Simulation summary

Ti2NbMoC4 (#166), (11-20) surface, 7.7-Å-thick slab
functional: HISS
remark: doubtful: it includes the strain energy of another functional's geometry
surface energy per unit area: 3.59 J/m^2